Simulation summary

Formula	Space group	Method	Result
Sc2SeP	R-3m	RPA@r2SCAN	energy of formation -1.78 eV/atom
Ca3AsClBr2	P4/mmm, tetragonal	r2SCAN	computed smallest direct gap 2.025 eV